First-principles data

a-HfO2 (6.7 OH/nm²), reaction Hf(NEtMe)4 → HfC12H32N4(H)* (in which the surface's O-H bond parts, with what it took from the surface in brackets; Hf(NEtMe)4 = tetrakis(ethylmethylamido)hafnium) at a full inhibitor layer of bis(dimethylamino)dimethylsilane (bound by SiMe2(NMe2)2 + H* → SiC4H12N* + C2H7N; 1.7 per nm²), less one molecule per cell,, supercell area 1.19 nm², p_gas = 10 Pa by transition-state theory on ωB97M-V//r2SCAN+rVV10 (remark: not checked against measurements; a product has no bond to the surface, and might desorb; crowded by its periodic images; one patch of a glass that a learned potential made; the product can fall back, so it assumes a further step that takes 1 s; with estimated vibrations) → log10 of the net rate per site in s⁻¹, ignoring competing reactions (150 °C) -2.3, log10 of the net rate per site in s⁻¹, ignoring competing reactions (250 °C) -3.9, log10 of the net rate per site in s⁻¹, ignoring competing reactions (350 °C) -6.2